Simulation summary

DFT-HSE06 gives V_O near the interface of SiO2 and Si3N4, with SiO2 on top (0.2 Å from interface 2 in a-SiO2, coordinated by 2 Si) (remark: one site in one model; shallow levels aren't counted; the defect moves or rebonds away from this site) an equilibrium charge state for EF = E_VBM of a-Si3N4 of 2 e and a thermodynamically stable charge state for EF at the a-Si3N4 CBM of 0.00 e.